Calculated properties

| formula | space group | system | method | remark | result | experiment |
|---|---|---|---|---|---|---|
| AlHoLiSm | F-43m, #216 | - | PBEsol, at 300 K with vibrations | - | atomic volume at 300 K with phonon contributions (PBEsol) 24.02 Å3/atom | - |
| HI2Rb | I4/mcm, #140 | - | r2SCAN+rVV10 | - | formation energy -0.87 eV atom⁻¹ | - |
| F2Pb | P-3m1, #164 | - | DFT (r2SCAN) | - | ion-clamped dielectric constant (r²SCAN) 3.44 | F2Pb (phase not stated): electronic permittivity = 3.08 |
| Cl5InPb2 | I4/mcm, #140 | - | r2SCAN+rVV10 | - | mass density 5.45 g/cm^3; formation energy with respect to competing phases 20 meV per atom; cohesive energy Ec 3.26 eV atom⁻¹ | - |
| As2CTa3 | P63/mmc, #194 | - | DFT-PBEsol | - | net spin moment 0.00 μB per atom | - |
| AlO4Sb | I41md, #109 | - | hybrid DFT (HSE06) | - | calculated smallest valence-to-conduction band separation at the same k-point 3.46 eV | - |
| AgCdCsSe2 | Cmme, #67 | - | DFT (r2SCAN) | - | ion-clamped dielectric constant (r²SCAN) 5.12 | - |
| GeO4Ti | I41md, #109 | - | DFT (r2SCAN) | without LO-TO splitting | highest-frequency Γ mode without LO–TO splitting 834 1/cm | - |
| TaI2Cl2 | Immm | - | r2SCAN+D4 | - | cell volume per atom 31.1 Å3/atom | - |
| VMo10Rh | Immm | no spin | DFT (r2SCAN) | - | cell volume per atom 15.3 Å3/atom | - |
| InLuPbS4 | Pnma, #62 | - | hybrid DFT (HSE06) | - | formation energy -1.21 eV atom⁻¹ | - |
| Al2Se4Sr | Cccm, #66 | - | hybrid DFT (HSE06) | - | calculated band gap Eg 4.04 eV | - |